Calculated properties

Crystal, Symmetry, Case, Method, Result, experimental value
Ti2Pt2CuPdAu2, P-4m2, 1 + 1 superlattice, EAM (force field), G_H 36.35 GPa; Hill Young's modulus E_H 101.8 GPa; Poisson's ratio (Voigt–Reuss–Hill average) 0.400; longitudinal acoustic velocity (polycrystalline average) 3.960 km s⁻¹; aggregate shear-wave velocity V_S 1.616 km s⁻¹; Debye temperature Θ_D from the average sound velocity 217.7 K, -
orthorhombic Co4GaInNb4, "Pmc21, no. 26", superlattice with a 2 + 2 repeat, MACE-MPA-0 (machine-learned potential), G_H 62.34 GPa; Hill Young's modulus E_H 168.5 GPa; Poisson's ratio (Voigt–Reuss–Hill average) 0.351; longitudinal acoustic velocity (polycrystalline average) 5.561 km s⁻¹; aggregate shear-wave velocity V_S 2.664 km s⁻¹; Debye temperature Θ_D from the average sound velocity 361.9 K, -
Sr3Ca3SeTeS4, P1, 1 + 1 superlattice, PET-OMat-S (machine-learned potential), G_H 30.62 GPa; Hill Young's modulus E_H 75.19 GPa; maximum phonon frequency at Γ (simulation cell) 246.1 cm⁻¹; Poisson's ratio (Voigt–Reuss–Hill average) 0.228; longitudinal acoustic velocity (polycrystalline average) 4.922 km s⁻¹; aggregate shear-wave velocity V_S 2.923 km s⁻¹, -
Pt2Mo-type Ni2V, -, -, PET-OMat-S (machine-learned potential), G_H 80.51 GPa; Hill Young's modulus E_H 212.8 GPa; Poisson's ratio (Voigt–Reuss–Hill average) 0.322; longitudinal acoustic velocity (polycrystalline average) 6.124 km s⁻¹; aggregate shear-wave velocity V_S 3.141 km s⁻¹; Debye temperature Θ_D from the average sound velocity 465.1 K, -
monoclinic Al3HfZr, "C2, no. 5", superlattice with a 4 + 4 repeat, MACE-MPA-0 (machine-learned potential), G_H 65.76 GPa; Hill Young's modulus E_H 166.8 GPa; Poisson's ratio (Voigt–Reuss–Hill average) 0.269; longitudinal acoustic velocity (polycrystalline average) 5.717 km s⁻¹; aggregate shear-wave velocity V_S 3.216 km s⁻¹; Debye temperature Θ_D from the average sound velocity 404.1 K, -
Ta4MnP, P4/mcc, -, MACE-MPA-0 (machine-learned potential), G_H 93.47 GPa; Hill Young's modulus E_H 252.2 GPa; elastic constant C11 404.6 GPa; elastic constant C12 201.4 GPa; elastic constant C13 226.8 GPa; elastic constant C33 389.3 GPa, -
orthorhombic Ag2Au2Pd, "Pmmn, no. 59", superlattice with a 2 + 2 repeat, PET-OMAD-S (machine-learned potential), G_H 39.06 GPa; Hill Young's modulus E_H 107.7 GPa; Poisson's ratio (Voigt–Reuss–Hill average) 0.378; longitudinal acoustic velocity (polycrystalline average) 3.690 km s⁻¹; aggregate shear-wave velocity V_S 1.634 km s⁻¹; Debye temperature Θ_D from the average sound velocity 216.7 K, -
Co2AgSn, P4/mmm, -, GGA-PBEsol, G_H 61.95 GPa; Hill Young's modulus E_H 165.4 GPa; elastic constant C11 262.2 GPa; elastic constant C12 89.07 GPa; elastic constant C13 154.7 GPa; elastic constant C33 183.6 GPa, -
monoclinic CGaNbTa, "Pm, no. 6", superlattice with a 1 + 1 repeat, PET-MAD-S 1.6 (machine-learned potential), G_H 100.2 GPa; Hill Young's modulus E_H 252.5 GPa; Poisson's ratio (Voigt–Reuss–Hill average) 0.260; longitudinal acoustic velocity (polycrystalline average) 5.464 km s⁻¹; aggregate shear-wave velocity V_S 3.112 km s⁻¹; Debye temperature Θ_D from the average sound velocity 424.6 K, -
tetragonal Co2IrNi2, "P4/m, no. 83", superlattice with a 1 + 1 repeat, SevenNet-l3i5 (machine-learned potential), G_H 106.7 GPa; Hill Young's modulus E_H 278.9 GPa; Poisson's ratio (Voigt–Reuss–Hill average) 0.306; longitudinal acoustic velocity (polycrystalline average) 5.574 km s⁻¹; aggregate shear-wave velocity V_S 2.945 km s⁻¹; Debye temperature Θ_D from the average sound velocity 433.8 K, -
rhombohedral CdS3Se3Zn5, "R3, no. 146", superlattice with a 1 + 1 repeat, Stillinger-Weber (force field), G_H 37.34 GPa; Hill Young's modulus E_H 97.56 GPa; elastic constant C11 137.0 GPa; elastic constant C12 63.34 GPa; elastic constant C13 53.60 GPa; elastic constant C33 140.5 GPa, -
rhombohedral CeO4Sn, "R-3m, no. 166", superlattice with a 2 + 2 repeat, r²SCAN, G_H 65.75 GPa; Hill Young's modulus E_H 177.7 GPa; Poisson's ratio (Voigt–Reuss–Hill average) 0.351; longitudinal acoustic velocity (polycrystalline average) 6.256 km s⁻¹; aggregate shear-wave velocity V_S 2.994 km s⁻¹; Debye temperature Θ_D from the average sound velocity 435.7 K, -
cubic CoGaMnMo, "F-43m, no. 216", -, MACE-MPA-0 (machine-learned potential), G_H 62.85 GPa; Hill Young's modulus E_H 169.4 GPa; elastic constant C11 219.7 GPa; elastic constant C12 167.5 GPa; elastic constant C44 111.5 GPa; maximum phonon frequency at Γ (simulation cell) 227.6 cm⁻¹, -
GeInBiSe, P3m1, -, MACE-MPA-0+D3(BJ) (machine-learned potential), G_H 11.46 GPa; Hill Young's modulus E_H 31.19 GPa; elastic constant C11 58.59 GPa; elastic constant C12 29.11 GPa; elastic constant C13 30.94 GPa; elastic constant C33 41.30 GPa, -
trigonal MgO2Zn, "P3m1, no. 156", superlattice with a 3 + 3 repeat, HSE, G_H 49.56 GPa; Hill Young's modulus E_H 132.4 GPa; Poisson's ratio (Voigt–Reuss–Hill average) 0.336; longitudinal acoustic velocity (polycrystalline average) 6.870 km s⁻¹; aggregate shear-wave velocity V_S 3.414 km s⁻¹; Debye temperature Θ_D from the average sound velocity 499.9 K, -
tetragonal Pb2SSe, "P4/nmm, no. 129", superlattice with a 2 + 2 repeat, LDA, G_H 33.40 GPa; Hill Young's modulus E_H 84.60 GPa; Poisson's ratio (Voigt–Reuss–Hill average) 0.267; longitudinal acoustic velocity (polycrystalline average) 3.520 km s⁻¹; aggregate shear-wave velocity V_S 1.986 km s⁻¹; Debye temperature Θ_D from the average sound velocity 222.7 K, -
trigonal FeHf3Se2Zr3, "P31m, no. 157", superlattice with a 2 + 2 repeat, MACE-MPA-0 (machine-learned potential), G_H 53.37 GPa; Hill Young's modulus E_H 142.8 GPa; Poisson's ratio (Voigt–Reuss–Hill average) 0.338; longitudinal acoustic velocity (polycrystalline average) 4.700 km s⁻¹; aggregate shear-wave velocity V_S 2.327 km s⁻¹; Debye temperature Θ_D from the average sound velocity 290.7 K, -
tetragonal HfNNb2, "P4/nmm, no. 129", -, PET-OMAD-S (machine-learned potential), G_H 56.03 GPa; Hill Young's modulus E_H 152.4 GPa; elastic constant C11 267.4 GPa; elastic constant C12 146.1 GPa; elastic constant C13 137.9 GPa; elastic constant C33 254.8 GPa, -
tetragonal AuNiPtZn, "P4/mmm, no. 123", superlattice with a 1 + 1 repeat, PET-OMat-S (machine-learned potential), G_H 47.81 GPa; Hill Young's modulus E_H 130.7 GPa; elastic constant C11 217.0 GPa; elastic constant C12 138.8 GPa; elastic constant C13 146.1 GPa; elastic constant C33 177.3 GPa, -
orthorhombic AuLiS, "Cmcm, no. 63", -, PET-OMAD-S (machine-learned potential), G_H 10.10 GPa; Hill Young's modulus E_H 26.93 GPa; maximum phonon frequency at Γ (simulation cell) 434.1 cm⁻¹; Poisson's ratio (Voigt–Reuss–Hill average) 0.333; longitudinal acoustic velocity (polycrystalline average) 2.600 km s⁻¹; aggregate shear-wave velocity V_S 1.301 km s⁻¹, -
Cr4Fe2AlGa, Pmmn, 2 + 2 superlattice, SevenNet-0 (machine-learned potential), G_H 72.43 GPa; Hill Young's modulus E_H 195.0 GPa; Poisson's ratio (Voigt–Reuss–Hill average) 0.346; longitudinal acoustic velocity (polycrystalline average) 6.453 km s⁻¹; aggregate shear-wave velocity V_S 3.132 km s⁻¹; Debye temperature Θ_D from the average sound velocity 461.5 K, -
Cu3Ag3Sn2, P21/m, 2 + 2 superlattice, PET-OMat-S (machine-learned potential), G_H 21.80 GPa; Hill Young's modulus E_H 60.22 GPa; Poisson's ratio (Voigt–Reuss–Hill average) 0.381; longitudinal acoustic velocity (polycrystalline average) 3.528 km s⁻¹; aggregate shear-wave velocity V_S 1.546 km s⁻¹; Debye temperature Θ_D from the average sound velocity 201.7 K, -
monoclinic AlAu2BaGa, "P21/m, no. 11", superlattice with a 2 + 2 repeat, MACE-MPA-0 (machine-learned potential), G_H 23.72 GPa; Hill Young's modulus E_H 62.60 GPa; Poisson's ratio (Voigt–Reuss–Hill average) 0.320; longitudinal acoustic velocity (polycrystalline average) 3.173 km s⁻¹; aggregate shear-wave velocity V_S 1.634 km s⁻¹; Debye temperature Θ_D from the average sound velocity 190.3 K, -
trigonal AlBiCsH, "P3m1, no. 156", -, PET-MAD-S 1.6 (machine-learned potential), G_H 15.63 GPa; Hill Young's modulus E_H 38.69 GPa; elastic constant C11 59.84 GPa; elastic constant C12 16.07 GPa; elastic constant C13 11.86 GPa; elastic constant C33 32.75 GPa, -
Zr6Si2BC, C2/m, 1 + 1 superlattice, PET-OMat-S (machine-learned potential), G_H 74.85 GPa; Hill Young's modulus E_H 190.0 GPa; maximum phonon frequency at Γ (simulation cell) 556.1 cm⁻¹; Poisson's ratio (Voigt–Reuss–Hill average) 0.269; longitudinal acoustic velocity (polycrystalline average) 6.332 km s⁻¹; aggregate shear-wave velocity V_S 3.558 km s⁻¹, -
tetragonal Al6FeLa2Ru, "P4/mmm, no. 123", superlattice with a 1 + 1 repeat, MACE-MPA-0 (machine-learned potential), G_H 51.32 GPa; Hill Young's modulus E_H 129.1 GPa; Poisson's ratio (Voigt–Reuss–Hill average) 0.257; longitudinal acoustic velocity (polycrystalline average) 5.662 km s⁻¹; aggregate shear-wave velocity V_S 3.236 km s⁻¹; Debye temperature Θ_D from the average sound velocity 393.0 K, -
monoclinic CoIrNi2Si6V2, "Pm, no. 6", superlattice with a 1 + 1 repeat, MACE-MPA-0 (machine-learned potential), G_H 51.83 GPa; Hill Young's modulus E_H 139.7 GPa; Poisson's ratio (Voigt–Reuss–Hill average) 0.348; longitudinal acoustic velocity (polycrystalline average) 5.956 km s⁻¹; aggregate shear-wave velocity V_S 2.878 km s⁻¹; Debye temperature Θ_D from the average sound velocity 398.4 K, -
GaN, -, -, GGA-PBEsol, G_H 108.2 GPa; Hill Young's modulus E_H 272.4 GPa; elastic constant C11 346.1 GPa; elastic constant C12 127.3 GPa; elastic constant C13 91.66 GPa; elastic constant C33 383.1 GPa, "shear modulus 120 GPa (isotropic average), Young's modulus 323 GPa (single crystal, 298 K), C11 390 GPa (wurtzite), C12 145 GPa (wurtzite, single crystal, bulk), C13 106 GPa (wurtzite), C33 398 GPa (wurtzite)"
monoclinic AgCdInS3, "Cm, no. 8", -, PET-OMat-S (machine-learned potential), G_H 15.86 GPa; Hill Young's modulus E_H 43.13 GPa; Poisson's ratio (Voigt–Reuss–Hill average) 0.360; longitudinal acoustic velocity (polycrystalline average) 3.942 km s⁻¹; aggregate shear-wave velocity V_S 1.844 km s⁻¹; Debye temperature Θ_D from the average sound velocity 209.7 K, -
tetragonal Cl2LaPrS2, "P4mm, no. 99", superlattice with a 1 + 1 repeat, PET-OMat-S (machine-learned potential), G_H 30.88 GPa; Hill Young's modulus E_H 80.53 GPa; maximum phonon frequency at Γ (simulation cell) 276.1 cm⁻¹; Poisson's ratio (Voigt–Reuss–Hill average) 0.304; longitudinal acoustic velocity (polycrystalline average) 4.752 km s⁻¹; aggregate shear-wave velocity V_S 2.521 km s⁻¹, -
hexagonal Br2HLu, "P63/mmc, no. 194", -, PET-OMAD-S+D3(BJ) (machine-learned potential), G_H 21.76 GPa; Hill Young's modulus E_H 54.38 GPa; elastic constant C11 122.2 GPa; elastic constant C12 28.33 GPa; elastic constant C13 7.12 GPa; elastic constant C33 43.66 GPa, -
RuCoCuGa, P4mm, -, PET-OMat-S (machine-learned potential), G_H 58.82 GPa; Hill Young's modulus E_H 158.4 GPa; elastic constant C11 186.7 GPa; elastic constant C12 158.9 GPa; elastic constant C13 158.0 GPa; elastic constant C33 231.6 GPa, -